{"formula": "trigonal NpCm₂O₆", "sg": "P3̄m1", "xc": "r2SCAN meta-GGA", "calculated direct gap Eg^dir [eV]": 0.65}
{"formula": "hexagonal SrSnGe", "sg": "P6₃/mmc", "xc": "HSE06 hybrid DFT", "calculated band gap [eV]": 0.00}
{"formula": "rhombohedral Sr₂Au₆GaSi", "sg": "R3̄m", "xc": "r2SCAN meta-GGA", "DOS(EF) (with SOC) [per eV per atom]": 0.31}
{"formula": "tetragonal GdRu₂Ge₂", "sg": "I4/mmm", "xc": "r2SCAN meta-GGA", "unscreened Drude plasma energy [eV]": 4.35, "lowest principal unscreened plasma frequency [eV]": 3.71, "first (lowest) plasmon energy [eV]": 15.41, "solar-weighted absorptance of an optically thick sample [%]": 50, "daylight transmittance of a 10 nm film [%]": 29, "energy width ΔE of the hyperbolic window [eV]": 0.00}
{"formula": "BaPr2MnS5", "sg": "I4/mcm", "xc": "HSE06 hybrid DFT", "remark": "4f levels left out", "calculated band gap [eV]": 2.11}
{"formula": "tetragonal Fe₂Ge", "sg": "I4/mmm", "xc": "r2SCAN meta-GGA", "g(EF) [per eV per atom]": 0.59}
{"formula": "orthorhombic Ca₃Sn₂O₇", "sg": "Cmc2₁", "xc": "r2SCAN meta-GGA", "Vzz(Sn) [×10²¹ V/m²]": -5.53, "tin electric field gradient (EFG) asymmetry parameter": 0.07}
{"formula": "tetragonal HfNbC₂", "sg": "P4/mmm", "xc": "r2SCAN meta-GGA", "worst-axis ρ0λ [×10⁻¹⁶ Ω m²]": 11.0}
{"formula": "tetragonal CaLa₂CoSn", "sg": "P4/mmm", "xc": "r2SCAN meta-GGA", "unscreened Drude plasma energy [eV]": 3.22, "lowest principal unscreened plasma frequency [eV]": 1.98, "first (lowest) plasmon energy [eV]": 11.90, "−ε′/ε″ (633 nm)": 0.01, "solar-weighted absorptance of an optically thick sample [%]": 46, "daylight transmittance of a 10 nm film [%]": 32}
{"formula": "cubic Na₆FeCl₈", "sg": "Fm3̄m", "xc": "r2SCAN+U", "largest sphere-integrated spin magnetic moment [μB]": 3.64}
{"formula": "tetragonal BaCuZnGa₂", "sg": "I4̄m2", "xc": "r2SCAN meta-GGA", "unscreened Drude plasma energy [eV]": 4.74, "lowest principal unscreened plasma frequency [eV]": 4.66, "first (lowest) plasmon energy [eV]": 11.67, "−ε′/ε″ (633 nm)": 0.34, "solar-weighted absorptance of an optically thick sample [%]": 40, "daylight transmittance of a 10 nm film [%]": 31}
{"formula": "monoclinic Ta₂O₅", "sg": "C2/m", "expt.": "Ta2O5 (amorphous): Young's modulus = 140 GPa (film); Ta2O5 (phase not stated): shear modulus = 58 GPa (effective C44 of textured sputtered film, surface acoustic waves), Poisson's ratio = 0.23 (deposited film), density = 8.02 g/cm³", "xc": "r2SCAN meta-GGA", "shear modulus G [GPa]": 63.6, "Young's modulus [GPa]": 174, "Poisson ratio": 0.37, "density ρ [g/cm³]": 7.59, "incompressibility K [GPa]": 214, "AU": 2.5}
{"formula": "tetragonal Ti₄MoBi₂", "sg": "I4/mcm", "xc": "r2SCAN meta-GGA", "g(EF) [per eV per atom]": 0.64}
{"formula": "monoclinic PbFe₂Cl₆", "sg": "C2/c", "xc": "r2SCAN+U+rVV10", "shortest Fe–Cl distance [Å]": 2.26, "shortest Pb–Cl distance [Å]": 2.88}
{"formula": "brezinaite (Cr3S4)", "sg": "C2/m", "xc": "r2SCAN meta-GGA", "second-order elastic constant C44 [GPa]": 59.9, "second-order elastic constant C55 [GPa]": 53.7, "second-order elastic constant C66 [GPa]": 20.6, "second-order elastic constant C15 [GPa]": -7.7, "second-order elastic constant C25 [GPa]": 10.1, "second-order elastic constant C35 [GPa]": 5.8}
{"formula": "orthorhombic ordered Hg₀.₇₅Cd₀.₂₅Te", "sg": "Pmn2₁", "xc": "GW (G₀W₀@HSE06)", "calculated direct gap Eg^dir [eV]": 0.44, "renormalisation factor Z at the valence-band maximum": 0.73, "spectral weight of the quasiparticle peak at the CBM": 0.75}